Sr<sub>2</sub>UNiO<sub>6</sub> in Fm-3m, cubic / r2SCAN / formation energy per atom -2.9 eV atom⁻¹
Nb<sub>2</sub>ZrS<sub>4</sub>Te<sub>2</sub> in P-3m1, trigonal / rev-vdW-DF2 / formation energy per atom -1.1 eV atom⁻¹
Ti<sub>4</sub>C<sub>2</sub>TeSe in P-6m2, hexagonal / PBEsol / formation energy per atom -1.0 eV atom⁻¹
orthorhombic CsPbBr<sub>3</sub> / LDA / formation energy per atom -1.6 eV atom⁻¹
Sc2LiAgSe4 in Ima2 / r2SCAN / formation energy per atom -1.5 eV atom⁻¹
Ag<sub>2</sub>CuRu<sub>2</sub> in I4/mmm, tetragonal / r2SCAN / formation energy per atom 0.3 eV atom⁻¹
Hf2PbC in P63/mmc / LDA (remark: doubtful: it includes the strain energy of another functional's geometry) / formation energy per atom -0.7 eV atom⁻¹
Zr<sub>3</sub>HfCN<sub>3</sub> in P4/mmm, tetragonal / LDA (remark: doubtful: it includes the strain energy of another functional's geometry) / formation energy per atom -1.9 eV atom⁻¹
MoAu<sub>2</sub> in P6/mmm, hexagonal / WC (remark: doubtful: it includes the strain energy of another functional's geometry) / formation energy per atom 0.3 eV atom⁻¹
Ta3Co4Al in P4/mmm / MS0 / formation energy per atom -0.3 eV atom⁻¹
LiLuPtGe in F-43m, cubic / optB86b-vdW / formation energy per atom -0.8 eV atom⁻¹
In<sub>4</sub>Se<sub>3</sub> in R-3m, rhombohedral / rSCAN (remark: doubtful: it includes the strain energy of another functional's geometry) / formation energy per atom -0.5 eV atom⁻¹
V<sub>6</sub>WRu in P4/mmm, tetragonal / SevenNet-0 (machine-learned potential) / formation energy per atom -0.2 eV atom⁻¹
MgZn4S2Se3 in R3m / PBEsol / formation energy per atom -0.8 eV atom⁻¹
SrLaRu<sub>2</sub>Ge<sub>2</sub> in P4mm, tetragonal / PBEsol / formation energy per atom -0.6 eV atom⁻¹
orthorhombic Ge6 Mo2 Si2 Ti1 W1 in Imm2 / MACE-MPA-0 (machine-learned potential) / formation energy per atom -0.2 eV atom⁻¹
LuCuSn<sub>2</sub> in P4/nmm, tetragonal / r2SCAN / formation energy per atom -0.4 eV atom⁻¹
MgAu<sub>2</sub>SiS<sub>4</sub> in I-42m, tetragonal / HSE06 / formation energy per atom -0.6 eV atom⁻¹
Ta<sub>2</sub>Ag<sub>2</sub>C in R-3m, rhombohedral / r²SCAN+SOC / formation energy per atom -0.2 eV atom⁻¹
Hf<sub>4</sub>SnS<sub>10</sub> in C2/m, monoclinic / LDA (remark: doubtful: it includes the strain energy of another functional's geometry) / formation energy per atom -1.5 eV atom⁻¹
ZrPdNiAl in P-6m2, hexagonal / TM / formation energy per atom -0.7 eV atom⁻¹
V<sub>3</sub>Cr<sub>2</sub>C<sub>2</sub>N<sub>3</sub> in R3m, rhombohedral / MACE-MPA-0 (machine-learned potential) / formation energy per atom -0.6 eV atom⁻¹
Ca<sub>5</sub>Cd in C2/m, monoclinic / r2SCAN / formation energy per atom -0.1 eV atom⁻¹
PN<sub>2</sub>Cl<sub>5</sub> in P1, triclinic / rev-vdW-DF2 / formation energy per atom -0.5 eV atom⁻¹
KVSe<sub>2</sub> in P6<sub>3</sub>/mmc, hexagonal / SG4 / formation energy per atom -0.8 eV atom⁻¹
TiZr<sub>3</sub>S<sub>6</sub>Se<sub>2</sub> in R-3m, rhombohedral / vdW-DF2 / formation energy per atom -1.6 eV atom⁻¹
SrPt<sub>2</sub>SbGe in P4/nmm, tetragonal / HSE06 (remark: doubtful: it includes the strain energy of another functional's geometry) / formation energy per atom -0.9 eV atom⁻¹
CsRbAg2SSe in Amm2 / PET-MAD-S 1.6+D3(BJ) (machine-learned potential) / formation energy per atom -0.8 eV atom⁻¹
Li4UO5 in I4/m / SevenNet-0+D3(BJ) (machine-learned potential) / formation energy per atom -2.7 eV atom⁻¹ [experimental value: formation enthalpy = -2639.4 kJ/mol (298.15 K, solution calorimetry)]
FePtPdCu in I-4m2 / MS2 / formation energy per atom -0.2 eV atom⁻¹
Hf<sub>2</sub>TeSe<sub>6</sub> in P-31m, trigonal / HSE06+D3(BJ) (remark: doubtful: it includes the strain energy of another functional's geometry) / formation energy per atom -1.0 eV atom⁻¹
CaRuPb<sub>2</sub>O<sub>6</sub> in R-3, rhombohedral, R-3 order with 50% unlike pairs / r2SCAN / formation energy per atom -1.5 eV atom⁻¹